Task: estimate the harmonic phonons in HSE06 (as a correction to r2SCAN's) result for Gd2S3-type Sc2O3 (space group Pnma).
Answer: average vibrational frequency calculated with the HSE06 hybrid functional 369 cm^-1, zero-point vibrational energy calculated with HSE06 68.6 meV per atom, lowest phonon frequency at cell-doubling wavevectors (HSE06, negative if imaginary) 51 cm^-1, highest phonon wavenumber from the HSE06 hybrid functional 730 cm^-1, per-axis RMS thermal displacement of O atoms at 0 K from HSE06 0.0547 Å and HSE06 mean force constant of O 194 N/m

Q: What does harmonic phonons in HSE06 (as a correction to r2SCAN's) give for SrY2O4 (space group Pnma)?
A: The average vibrational frequency calculated with the HSE06 hybrid functional is 287 cm^-1, the zero-point vibrational energy calculated with HSE06 is 53.4 meV per atom, the lowest phonon frequency at cell-doubling wavevectors (HSE06, negative if imaginary) is 46 cm^-1, the highest phonon wavenumber from the HSE06 hybrid functional is 632 cm^-1, the per-axis RMS thermal displacement of O atoms at 0 K from HSE06 is 0.0577 Å and the HSE06 mean force constant of O is 143 N/m.

Q: What does harmonic phonons in HSE06 (as a correction to r2SCAN's) give for α-SrSiO3 (space group C2/c)?
A: The average vibrational frequency calculated with the HSE06 hybrid functional is 433 cm^-1, the zero-point vibrational energy calculated with HSE06 is 80.6 meV per atom, the lowest phonon frequency at cell-doubling wavevectors (HSE06, negative if imaginary) is 60 cm^-1, the highest phonon wavenumber from the HSE06 hybrid functional is 1156 cm^-1, the per-axis RMS thermal displacement of O atoms at 0 K from HSE06 is 0.0598 Å and the HSE06 mean force constant of O is 309 N/m.

Task: estimate the harmonic phonons in HSE06 (as a correction to r2SCAN's, with PBEsol+U's Born charges) result for orthorhombic LaFeO3.
Answer: average vibrational frequency calculated with the HSE06 hybrid functional 307 cm^-1, zero-point vibrational energy calculated with HSE06 57.1 meV per atom, lowest phonon frequency at cell-doubling wavevectors (HSE06, negative if imaginary) 67 cm^-1, highest phonon wavenumber from the HSE06 hybrid functional 678 cm^-1 and HSE06 mean force constant of Fe 241.2 N/m

Task: estimate the harmonic phonons in HSE06 (as a correction to r2SCAN's) result for cation-ordered orthorhombic ZnTiN2.
Answer: average vibrational frequency calculated with the HSE06 hybrid functional 393.5 cm^-1, zero-point vibrational energy calculated with HSE06 73.2 meV per atom, lowest phonon frequency at cell-doubling wavevectors (HSE06, negative if imaginary) 89 cm^-1 and phonon ω_max (HSE06) 833 cm^-1

Q: What does harmonic phonons in HSE06 (as a correction to r2SCAN's) give for LuAl(BO3)2 (space group R-3)?
A: The average vibrational frequency calculated with the HSE06 hybrid functional is 562 cm^-1, the zero-point vibrational energy calculated with HSE06 is 104.6 meV per atom, the lowest phonon frequency at cell-doubling wavevectors (HSE06, negative if imaginary) is 77 cm^-1 and the phonon ω_max (HSE06) is 1430 cm^-1.

Task: estimate the harmonic phonons in HSE06 (as a correction to r2SCAN's) result for Mg2ZnO3 (space group P-3m1).
Answer: average vibrational frequency calculated with the HSE06 hybrid functional 356.6 cm^-1, zero-point vibrational energy calculated with HSE06 66.3 meV per atom, lowest phonon frequency at cell-doubling wavevectors (HSE06, negative if imaginary) 86 cm^-1 and phonon ω_max (HSE06) 692 cm^-1

Task: estimate the harmonic phonons in HSE06 (as a correction to r2SCAN's) result for Cu3TaTe4 (space group P-43m).
Answer: average vibrational frequency calculated with the HSE06 hybrid functional 126 cm^-1, zero-point vibrational energy calculated with HSE06 23.5 meV per atom, lowest phonon frequency at cell-doubling wavevectors (HSE06, negative if imaginary) 31 cm^-1, highest phonon wavenumber from the HSE06 hybrid functional 230 cm^-1, per-axis RMS thermal displacement of Te atoms at 0 K from HSE06 0.0394 Å and HSE06 mean force constant of Te 135 N/m

Q: What does harmonic phonons in HSE06 (with PBEsol+U's Born charges) give for Ti2Si2O7 (space group C2/m)?
A: The average vibrational frequency calculated with the HSE06 hybrid functional is 482 cm^-1, the zero-point vibrational energy calculated with HSE06 is 89.6 meV per atom, the lowest phonon frequency at cell-doubling wavevectors (HSE06, negative if imaginary) is 93 cm^-1, the highest phonon wavenumber from the HSE06 hybrid functional is 1248 cm^-1, the per-axis RMS thermal displacement of Ti atoms at 0 K from HSE06 is 0.0392 Å and the HSE06 mean force constant of Ti is 282 N/m.

Q: What does harmonic phonons in HSE06 (as a correction to r2SCAN's, with PBEsol+U's Born charges) give for NiWO4 (space group P2/c)?
A: The average vibrational frequency calculated with the HSE06 hybrid functional is 396 cm^-1, the zero-point vibrational energy calculated with HSE06 is 73.6 meV per atom, the lowest phonon frequency at cell-doubling wavevectors (HSE06, negative if imaginary) is 42 cm^-1, the highest phonon wavenumber from the HSE06 hybrid functional is 928 cm^-1, the per-axis RMS thermal displacement of O atoms at 0 K from HSE06 is 0.0523 Å and the HSE06 mean force constant of O is 271 N/m.

Task: estimate the harmonic phonons in HSE06 (as a correction to r2SCAN's) result for SrSc2O4 (space group Pnma).
Answer: average vibrational frequency calculated with the HSE06 hybrid functional 334 cm^-1, zero-point vibrational energy calculated with HSE06 62.2 meV per atom, lowest phonon frequency at cell-doubling wavevectors (HSE06, negative if imaginary) 60 cm^-1, highest phonon wavenumber from the HSE06 hybrid functional 672 cm^-1, per-axis RMS thermal displacement of O atoms at 0 K from HSE06 0.0542 Å and HSE06 mean force constant of O 167 N/m

Q: What does harmonic phonons in HSE06 (as a correction to r2SCAN's, with PBEsol+U's Born charges) give for orthorhombic CrVO4?
A: The average vibrational frequency calculated with the HSE06 hybrid functional is 440 cm^-1, the zero-point vibrational energy calculated with HSE06 is 81.8 meV per atom, the lowest phonon frequency at cell-doubling wavevectors (HSE06, negative if imaginary) is 99 cm^-1, the highest phonon wavenumber from the HSE06 hybrid functional is 1051 cm^-1, the per-axis RMS thermal displacement of V atoms at 0 K from HSE06 is 0.0357 Å and the HSE06 mean force constant of V is 815 N/m.

Q: What does harmonic phonons in HSE06 (as a correction to r2SCAN's) give for NdGa3(BO3)4 (space group R32)?
A: The average vibrational frequency calculated with the HSE06 hybrid functional is 541 cm^-1, the zero-point vibrational energy calculated with HSE06 is 100.6 meV per atom, the lowest phonon frequency at cell-doubling wavevectors (HSE06, negative if imaginary) is 49 cm^-1, the highest phonon wavenumber from the HSE06 hybrid functional is 1462 cm^-1, the per-axis RMS thermal displacement of O atoms at 0 K from HSE06 is 0.0547 Å and the HSE06 mean force constant of O is 358 N/m.

Q: What does harmonic phonons in HSE06 (as a correction to r2SCAN's, with PBEsol+U's Born charges) give for GaRuO4 (space group P21/c)?
A: The average vibrational frequency calculated with the HSE06 hybrid functional is 401 cm^-1, the zero-point vibrational energy calculated with HSE06 is 74.5 meV per atom, the lowest phonon frequency at cell-doubling wavevectors (HSE06, negative if imaginary) is 103 cm^-1, the highest phonon wavenumber from the HSE06 hybrid functional is 827 cm^-1, the per-axis RMS thermal displacement of Ga atoms at 0 K from HSE06 is 0.0371 Å and the HSE06 mean force constant of Ga is 225.2 N/m.

Task: estimate the harmonic phonons in HSE06 (as a correction to r2SCAN's) result for Ca3Sn2O7 (space group Cmc21).
Answer: average vibrational frequency calculated with the HSE06 hybrid functional 331 cm^-1, zero-point vibrational energy calculated with HSE06 61.6 meV per atom, lowest phonon frequency at cell-doubling wavevectors (HSE06, negative if imaginary) 56 cm^-1, highest phonon wavenumber from the HSE06 hybrid functional 724 cm^-1, per-axis RMS thermal displacement of O atoms at 0 K from HSE06 0.057 Å and HSE06 mean force constant of O 185 N/m

Q: What does harmonic phonons in HSE06 (as a correction to r2SCAN's) give for Cu2ZnGeSe2S2 (space group C2)?
A: The average vibrational frequency calculated with the HSE06 hybrid functional is 181 cm^-1, the zero-point vibrational energy calculated with HSE06 is 33.7 meV per atom, the lowest phonon frequency at cell-doubling wavevectors (HSE06, negative if imaginary) is 54 cm^-1 and the highest phonon wavenumber from the HSE06 hybrid functional is 384 cm^-1.